DFT results

## HCOOH on the (101) surface of α-cristobalite SiO2 carrying 4.9 F atoms per nm², coverage 0.61 per nm², intact
HSE06-D3//r2SCAN+rVV10 results
remark: not checked against measurements
adsorption energy E_ads (negative = exothermic): -0.41 eV